Task: estimate the transition-state theory on HSE06-D3(BJ)//r2SCAN+rVV10 result for the etch step (*O)2(*SiCl)SiCl + HCl(g) → (*O)(*SiCl)SiCl2 + *OH (HCl breaking the Si-O back bond; O inserted in two of its back bonds) on Cl/Si(100)-(2×1) with Cl-Si-Si-Cl dimers (computational cell spanning 1.18 nm² in the surface plane) (remark: r2SCAN+rVV10 missed its lab check on barriers).
Answer: log10 of the rate of crossing the barrier in s⁻¹ (from the gas at 1 Torr, per free site, 25 °C) -20.1, log10 of the rate of crossing the barrier in s⁻¹ (from the gas at 1 Torr, per free site, 250 °C) -10.3, log10 of the rate of crossing the barrier in s⁻¹ (from the gas at 1 Torr, per free site, 600 °C) -5.0, log10 of the rate constant of crossing the barrier in s⁻¹ (from the adsorbed state, 25 °C) -14.5 and log10 of the rate constant of crossing the barrier in s⁻¹ (from the adsorbed state, 250 °C) -3.9

Q: What does transition-state theory on r2SCAN+rVV10 give for the reaction O-HfCl3* + Me2NNH2 → O-HfCl2(NHNMe2)* + HCl (co-reactant's ligand exchange; following O-H* + HfCl4 → O-HfCl3* + HCl; the grafted Hf is bonded to one O and one OH of the surface) on α-cristobalite SiO2(101) with 4.9 single silanols per nm² (1.63 nm² cell) (remark: this method missed its lab check on barriers; a barrierless path may exist; a lower path may exist; the products lie above the transition state; the saddle may be that of another motion)?
A: The log10 of the rate of crossing the barrier in s⁻¹ (from the gas at 1 Torr, per free site, 200 °C) is 3.2, the log10 of the rate of crossing the barrier in s⁻¹ (from the gas at 1 Torr, per free site, 300 °C) is 2.9, the log10 of the rate of crossing the barrier in s⁻¹ (from the gas at 1 Torr, per free site, 400 °C) is 2.7, the log10 of the rate constant of crossing the barrier in s⁻¹ (from the adsorbed state, 100 °C) is 1.7, the log10 of the rate constant of crossing the barrier in s⁻¹ (from the adsorbed state, 200 °C) is 4.3 and the log10 of the rate constant of crossing the barrier in s⁻¹ (from the adsorbed state, 300 °C) is 6.1.